{"compound": "gamma-Mg₂SiO₄", "experimental value": "Mg2SiO4 (forsterite, Pnma): thermal conductivity 3 W/(m K) (ceramic, 298 K), thermal conductivity 3.3 W/(m K) (ceramic)", "method": "HSE06", "lattice thermal conductivity along a at 300 K by the Boltzmann equation in HSE06 [W/(m K)]": 30.25, "lattice thermal conductivity along b at 300 K by the Boltzmann equation in HSE06 [W/(m K)]": 30.25, "lattice thermal conductivity along c at 300 K by the Boltzmann equation in HSE06 [W/(m K)]": 30.25, "free path beyond which half of the heat is carried at 300 K by the Boltzmann equation in HSE06 [nm]": 56.4, "mean lattice thermal conductivity with one isotope of each element at 300 K by the Boltzmann equation in HSE06 [W/(m K)]": 31.30, "share of the heat-carrying phonons' scattering that is by four-phonon collisions at 300 K by the Boltzmann equation in HSE06 [%]": 3.6}
{"compound": "In2SnSe", "space_group": "I-42d", "method": "HSE06", "remark": "without scattering by electrons, k-mesh untested", "lattice thermal conductivity along a at 300 K by the Boltzmann equation in HSE06 [W/(m K)]": 3.92, "lattice thermal conductivity along b at 300 K by the Boltzmann equation in HSE06 [W/(m K)]": 3.92, "lattice thermal conductivity along c at 300 K by the Boltzmann equation in HSE06 [W/(m K)]": 3.64, "mean lattice thermal conductivity with one isotope of each element at 300 K by the Boltzmann equation in HSE06 [W/(m K)]": 3.85, "lattice thermal conductivity in its best direction at 300 K by the Boltzmann equation in HSE06 [W/(m K)]": 3.92}
{"compound": "SrVTeO₆", "space_group": "No. 149", "method": "HSE06", "remark": "without scattering by spins", "lattice thermal conductivity along a at 300 K by the Boltzmann equation in HSE06 [W/(m K)]": 3.91, "lattice thermal conductivity along b at 300 K by the Boltzmann equation in HSE06 [W/(m K)]": 3.91, "lattice thermal conductivity along c at 300 K by the Boltzmann equation in HSE06 [W/(m K)]": 2.53, "mean lattice thermal conductivity with one isotope of each element at 300 K by the Boltzmann equation in HSE06 [W/(m K)]": 3.46, "lattice thermal conductivity in its best direction at 300 K by the Boltzmann equation in HSE06 [W/(m K)]": 3.91}
{"compound": "InAlSb₂", "space_group": "No. 115", "method": "HSE06", "lattice thermal conductivity along a at 300 K by the Boltzmann equation in HSE06 [W/(m K)]": 19.61, "lattice thermal conductivity along b at 300 K by the Boltzmann equation in HSE06 [W/(m K)]": 19.61, "lattice thermal conductivity along c at 300 K by the Boltzmann equation in HSE06 [W/(m K)]": 15.28, "free path beyond which half of the heat is carried at 300 K by the Boltzmann equation in HSE06 [nm]": 248.7, "mean lattice thermal conductivity with one isotope of each element at 300 K by the Boltzmann equation in HSE06 [W/(m K)]": 18.32, "share of the heat-carrying phonons' scattering that is by four-phonon collisions at 300 K by the Boltzmann equation in HSE06 [%]": 15.0}